* amorphous form of InGaZnO$_4$, Ga atom (bonded to 4 O at 1.82 to 1.88 Å), pristine structure from quench run 4: HSE06 on r²SCAN geometries (remark: such values missed their lab check; a learned potential made the glass) C_Q(⁷¹Ga) 16.8 MHz